Calculations on Cs₂Rb₂Ag₂In₅GaTe₁₂ (space group No. 15) with r2SCAN yield a magnetic moment of 0.00 μB per atom.

Calculations on PtPS (space group No. 60) with r2SCAN yield a magnetic moment of 0.00 μB per atom.

With r2SCAN, we obtain for Co₅Ge₃ (space group No. 189) a magnetic moment of 0.33 μB per atom.

With r2SCANh, we obtain for MnW6O12 (space group R-3) a magnetic moment of 0.00 μB per atom.

With r2SCAN, we obtain for Ga2VO4 (space group Imma) a magnetic moment of 0.00 μB per atom.

Calculations on Sr₈Zr₂Ta₁₉Fe₁₉Co₂Sb₂₁S₈ (space group No. 156) with r2SCAN yield a magnetic moment of 0.00 μB per atom.

With r2SCAN, we obtain for In₆TeO₁₂ (space group No. 148) a magnetic moment of 0.00 μB per atom.

With r2SCAN+U, we obtain for Zn₃NiO₄ (space group No. 8) (remark: the magnetic order is undecided) a magnetic moment of 0.00 μB per atom.

With r2SCAN+D4, we obtain for HfZr (space group No. 166) a magnetic moment of 0.00 μB per atom.

Calculations on LaYSbS (space group No. 160) with r2SCAN yield a magnetic moment of 0.00 μB per atom.

With r2SCAN, we obtain for InSnO₂ (space group No. 139) a magnetic moment of 0.00 μB per atom.

Calculations on NiRhBe6 (space group Fm-3m) with r2SCAN yield a magnetic moment of 0.00 μB per atom.